B1-phase Al<sub>0.67</sub>Sc<sub>0.33</sub>N with Hf occupying 6.25% of the cation sites and 2.08% of the cation sites vacant for charge compensation, stress-free, one quasi-random Al28Sc16Hf3N48 cell | r2SCAN+rVV10 (remark: not checked against measurements) | lattice constant a: 4.255 Å
wurtzite AlN with Si on 2.08% of the cation sites and C on 2.08% of the anion sites, stress-free, one quasi-random Al47SiCN47 cell | PBEsol (remark: not checked against measurements) | lattice constant a: 3.113 Å | lattice constant c: 4.984 Å
wurtzite Al<sub>0.67</sub>Sc<sub>0.33</sub>N co-doped with Ca (8.33% of cation sites) and Hf (8.33% of cation sites), stress-free, one quasi-random Al24Sc16Hf4Ca4N48 cell | r2SCAN+rVV10 (remark: not checked against measurements) | lattice constant a: 3.387 Å | lattice constant c: 4.962 Å
polar orthorhombic (Pca21) ZrO2 with Y on 6.25% of the cation sites and F on 3.12% of the anion sites, stress-free, one quasi-random Zr30Y2O62F2 cell | LDA (remark: not checked against measurements) | lattice constant a: 5.228 Å | lattice constant b: 5.032 Å | lattice constant c: 5.055 Å